{"formula": "VMoCo3Ni", "sg": "C2", "xc": "WC", "total magnetic moment per atom [μB per atom]": 0.26}
{"formula": "MnNbAs₂", "sg": "P-3m1", "case": "(11-20) face, 6.8 Å film", "xc": "PW91", "total magnetic moment per atom [μB per atom]": 0.86}
{"formula": "Ni", "sg": "Fm-3m", "case": "(311) surface, 14.5 Å film", "xc": "LDA", "total magnetic moment per atom [μB per atom]": 0.60}
{"formula": "α-Fe", "case": "(111) face, 7.2 Å film", "xc": "GGA-PBEsol", "total magnetic moment per atom [μB per atom]": 2.35}
{"formula": "Pd2Ni3", "sg": "C2/m", "case": "(001) surface, 10.9 Å film", "xc": "LDA", "total magnetic moment per atom [μB per atom]": 0.54}
{"formula": "CoAg2Cu", "sg": "C2/m", "case": "(010) surface, 5.4 Å film", "xc": "GGA-PBEsol", "total magnetic moment per atom [μB per atom]": 0.44}
{"formula": "IrCo₂", "sg": "P-3m1", "case": "(11-20) face, 5.3 Å film", "xc": "GGA-PBE", "total magnetic moment per atom [μB per atom]": 1.34}
{"formula": "Co", "case": "thin (001)-oriented layer, about 14 Å thick, with Rh for the outermost Co", "xc": "GGA-PBE", "total magnetic moment per atom [μB per atom]": 1.32}
{"formula": "FeTaO₄", "sg": "C2/m", "xc": "LAK", "total magnetic moment per atom [μB per atom]": 0.83}
{"formula": "Fe₅Co₄Ni", "sg": "P4/mmm", "case": "(110) face, 5.9 Å film", "xc": "r²SCAN", "total magnetic moment per atom [μB per atom]": 2.28}
{"formula": "Fe₂PtPd", "sg": "Pmmm", "case": "(110) face, 6.5 Å film", "xc": "GGA-PBEsol", "total magnetic moment per atom [μB per atom]": 1.71}
{"formula": "FePdSnPb₃", "sg": "C2", "xc": "GGA-PBE", "total magnetic moment per atom [μB per atom]": 0.36}
{"formula": "Heusler Co₂FeGe", "case": "(110) face, 8.0 Å film", "xc": "revPBE", "total magnetic moment per atom [μB per atom]": 1.29}
{"formula": "CrCdSTe", "sg": "P3m1", "case": "(11-20) face, 5.7 Å film", "xc": "GGA-PBEsol", "total magnetic moment per atom [μB per atom]": 0.67}
{"formula": "CrFeCoZn", "sg": "F-43m", "case": "(110) face, 6.1 Å film", "xc": "LDA", "total magnetic moment per atom [μB per atom]": 1.42}
{"formula": "TiBrCl", "sg": "P4/nmm", "xc": "rSCAN", "total magnetic moment per atom [μB per atom]": 0.67}
{"formula": "PdNi", "sg": "R-3m", "xc": "r²SCAN", "total magnetic moment per atom [μB per atom]": 0.57}
{"formula": "NaFeF₃", "sg": "Cmcm", "case": "(110) face, 6.0 Å film", "xc": "r2SCAN+rVV10", "total magnetic moment per atom [μB per atom]": 0.80}
{"formula": "VSnSe4", "sg": "C2/m", "xc": "PBE+D3(BJ)", "total magnetic moment per atom [μB per atom]": 0.13}
{"formula": "AgCrS2", "sg": "R3m", "case": "(11-20) surface, 7.1 Å film", "xc": "r²SCAN", "total magnetic moment per atom [μB per atom]": 0.75}
{"formula": "FePd", "sg": "P6₃/mmc", "case": "(10-10) face, 9.2 Å film", "xc": "GGA-PBEsol", "total magnetic moment per atom [μB per atom]": 1.64}
{"formula": "GdZn", "sg": "Pm-3m", "case": "(110) face, 5.0 Å film", "xc": "GGA-PBEsol", "total magnetic moment per atom [μB per atom]": 3.84}
{"formula": "AuCuFe₂Bi₂", "sg": "P-4m2", "case": "(001) face, 15.2 Å film", "xc": "GGA-PBEsol", "total magnetic moment per atom [μB per atom]": 0.91}
{"formula": "VSn2S3Se3", "sg": "Cm", "xc": "LDA", "total magnetic moment per atom [μB per atom]": 0.03}